Al/Rh-terminated RhAl(110) with one outermost Al atom replaced by C, relaxed C position: off-site
functional: rev-vdW-DF2
remark: this method missed its lab check on pure metals
E_sub (C from CH4(g) − 2 H2(g), Al to Al(s)): 5.33 eV
seg. energy (ref. like site at depth 4.3 Å, negative favors this site): -0.95 eV